Calculated properties

We ran HSE12s on the (1 0 0) surface plane of TaRhNiCu (space group No. 119) (7.6 Å film) (remark: doubtful: it includes the strain energy of another functional's geometry) and found that its surface energy is 2.59 J/m2.
When the (001) surface of MnFe4 (space group I4/mmm) (14.0 Å film) is calculated with PBEsol, the surface energy is 3.09 J/m2.
We ran PBEsol on the (11-20) surface plane of RaCd2P2 (space group No. 164) (6.6 Å film) and found that its surface energy is 0.64 J/m2.
We ran HISS on the (100) surface of Cs2TeCl4Br2 (space group I4/mmm) (7.5 Å film) (remark: doubtful: it includes the strain energy of another functional's geometry) and found that its surface energy is 0.07 J/m2.
We ran r2SCAN on the (1 1 0) surface plane of YScInAl (space group No. 216) (5.0 Å film) and found that its surface energy is 1.05 J/m2.
When the (100) surface of ScCoNiGe2 (space group I-4m2) (5.7 Å film) is calculated with PET-OMat-S (machine-learned potential), the surface energy is 1.59 J/m2.
We ran MACE-MPA-0 (machine-learned potential) on the (101) surface of Sm2SbO2 (space group I4/mmm) (3.7 Å film) and found that its surface energy is 0.70 J/m2.
We ran SevenNet-0 (machine-learned potential) on the (0 0 1) surface plane of TiNb2 (space group No. 63) (11.9 Å film) and found that its surface energy is 2.07 J/m2.
We ran r2SCAN+rVV10 on the (1 0 1) surface plane of VRh (space group No. 123) (10.8 Å film) (remark: doubtful: it includes the strain energy of another functional's geometry) and found that its surface energy is 2.64 J/m2.
We ran SevenNet-0 (machine-learned potential) on the (0 0 1) surface plane of MnSb2 (space group No. 205) (9.7 Å film) and found that its surface energy is 0.41 J/m2.
When the (1 0 0) surface plane of Fe7Ir (space group No. 139) (10.1 Å film) is calculated with r2SCAN, the surface energy is 2.53 J/m2.
When the (010) surface of MgPdF4 (space group Cmmm) (13.3 Å film) is calculated with PBEsol, the surface energy is 0.17 J/m2.
When the (1 1 0) surface plane of Co3CuAl4 (space group No. 123) (6.0 Å film) is calculated with MACE-MPA-0 (machine-learned potential), the surface energy is 1.79 J/m2.
We ran HSE06 on the (11-20) surface plane of MoGeO2 (space group No. 166) (8.4 Å film) (remark: doubtful: it includes the strain energy of another functional's geometry) and found that its surface energy is 0.84 J/m2.
When the (1 0 0) surface plane of Au2Cu2Sn (space group No. 127) (13.8 Å film) is calculated with SG4 (remark: doubtful: it includes the strain energy of another functional's geometry), the surface energy is 1.17 J/m2.
When the (100) surface of CaPt2AlSi (space group P4/nmm) (12.4 Å film) is calculated with r2SCAN, the surface energy is 1.17 J/m2.
We ran HSE06 on the (11-20) surface plane of Ru2RhCo3 (space group No. 156) (3.9 Å film) (remark: doubtful: it includes the strain energy of another functional's geometry) and found that its surface energy is 2.42 J/m2.
When the (010) surface of Sc7Ge2Te2 (space group Imm2) (6.9 Å film) is calculated with BEEF-vdW (remark: doubtful: it includes the strain energy of another functional's geometry), the surface energy is 1.47 J/m2.
We ran EAM (force field) on the (100) surface of MgPtPd4 (space group Cmmm) (5.9 Å film) and found that its surface energy is 1.36 J/m2.
When the (1 0 0) surface plane of Au4Sn2Bi3 (space group No. 12) (11.8 Å film) is calculated with HSE06 (remark: doubtful: it includes the strain energy of another functional's geometry), the surface energy is 0.26 J/m2.
When the (11-20) surface plane of Ta2W (space group No. 164) (9.1 Å film) is calculated with HSE06 (remark: doubtful: it includes the strain energy of another functional's geometry), the surface energy is 2.95 J/m2.
When the (1 0 0) surface plane of Sc3AsTe (space group No. 11) (6.4 Å film) is calculated with r2SCAN, the surface energy is 0.99 J/m2.
We ran PBEsol on the (1 0 0) surface plane of BaPdP (space group No. 109) (6.6 Å film) and found that its surface energy is 0.94 J/m2.
When the (1 0 1) surface plane of Pr2O2Te (space group No. 139) (3.8 Å film) is calculated with PBEsol+SOC, the surface energy is 0.77 J/m2.